DFT results

CsPb(CO<sub>3</sub>)<sub>2</sub> [C2/c] was studied in r2SCAN, where its R(450 nm) equals 9 %, its R(550 nm) equals 12 %, its R(633 nm) equals 8 % and its R(650 nm) equals 7 %.
Sr<sub>2</sub>Pd<sub>6</sub>AuSb [C2/m] was studied in r2SCAN, where its R(450 nm) equals 52 %, its R(550 nm) equals 56 %, its R(633 nm) equals 56 % and its R(650 nm) equals 56 %.